[vdW-DF2] SnGaNiSiO6 in #146: total magnetic moment per atom = 0.1 μB/atom
[HSE06] ZnAu4Ba2Ge3 in #115, neutral vacancy on the gold sublattice (V(Au)) (site 1 of 3), supercell size: 30 atoms: average DOS within approximately ±0.4 eV of the Fermi level = 0.359 states/eV per atom
[r2SCANh] calcium metagermanate perovskite in #62: computed widest band gap in the vicinity of the Fermi level = 3.827 eV, computed HOMO-LUMO energy gap ΔE_HL = 3.827 eV
[LDA] HgZn2S3 in #36: CBM effective mass = 0.10 mₑ
[r2SCAN+D3(BJ)] Mg2Al2Se3Te2 in P-3m1, sheet, 2 layers: cleavage energy E_cl = 0.3 J/m2
[PBEsol] AgY5 in #123: mean atomic volume = 28 Å³/atom
[r2SCAN] (001)-oriented ordered Si0.5Ge0.5 surface in #69, H-terminated 14.6 Å slab: IP = 4.4 eV
[v2-sregTM] AcLaS4 in Cm, (010) surface, 5.2 Å film: IP = 5.1 eV
[r2SCAN] PtPd4Se8 in R-3m, Mo substituting for Pd (site 1 of 2), 6.25% Mo: average DOS within approximately ±0.4 eV of the Fermi level = 0.411 states/eV per atom
[PBEsol] AlNi2Ti in #225, silicon-for-aluminum substitution (Si(Al)), 1 of 8 replaced: average DOS within approximately ±0.4 eV of the Fermi level = 0.756 states/eV per atom
[r2SCAN] (100)-oriented AlBaSiF surface in #129, film thickness 16.8 Å: mean nearest-neighbour (NN) spacing = 2.545 Å, geometric slab thickness excluding atomic radii = 15.04 Å, smallest interatomic separation = 2.430 Å
[r2SCAN+D3(BJ)-ATM] YO in R-3m, neutral Y vacancy (14-fold site), 28-atom cell: computed HOMO-LUMO energy gap ΔE_HL = 0.000 eV
[PET-OMat-S (machine-learned potential)] ReMo3S6Se2 in #25, neutral vacancy on the molybdenum sublattice (V(Mo)) (next to 2 S and 4 Se), 24-atom supercell, elemental reference states (remark: doubtful: it includes the strain energy of another functional's geometry): formation enthalpy = 5.0 eV
[WC] Na2CrO4 (disodium chromate) in #121, (100) surface plane, film thickness 5.5 Å: CBM depth below vacuum = 2.9 eV
[r2SCAN] Rh3V2Mg in #123: mean atomic volume = 14 Å³/atom
[PET-OMat-S (machine-learned potential)] Pd3NiCo4 in #187: formation energy per atom = 0.1 eV/atom
[optB88-vdW] SrSnO3 (strontium stannate) in #74: computed widest band gap in the vicinity of the Fermi level = 1.760 eV, computed HOMO-LUMO energy gap ΔE_HL = 1.760 eV; vs experimental value: SrSnO3 (perovskite, Pnma): optical gap = 4.06 eV
[PBEsol] InCuPdHf in #216 (remark: without LO-TO splitting): top zone-centre optical mode = 162 cm⁻¹
[HSE06] fluorite-type In2Pt, silicon-for-indium substitution (Si(In)), 1 of 16 replaced: energy of substitution = 0.6 eV
[r2SCAN] (11-20)-oriented ZnAuHf4C2 surface in #187, film thickness 8.1 Å: mean nearest-neighbour (NN) spacing = 2.315 Å, geometric slab thickness excluding atomic radii = 7.024 Å, smallest interatomic separation = 2.141 Å
[HISS] Ti4Ru5Ge in P4/mmm, (101) surface, 9.0 Å film: WF = 3.5 eV
[HSE06] Sn2Si2CGe3 in #35, phosphorus-for-carbon substitution (P(C)) (next to 4 Sn), 16.7% P substitution: average DOS within approximately ±0.4 eV of the Fermi level = 0.075 states/eV per atom
[PBEsol] PtIr9W2 in #123, neutral vacancy on the iridium sublattice (V(Ir)) (site 3 of 4), 48-atom supercell, elemental reference states: formation enthalpy = 3.0 eV
[AM05] Rh8MoTa in #65: average DOS within approximately ±0.4 eV of the Fermi level = 1.160 states/eV per atom